{"compound": "orthorhombic TaW", "space_group": "Cmmm, no. 65", "method": "DFT (PBE)", "mean atomic volume [Å³ per atom]": 17}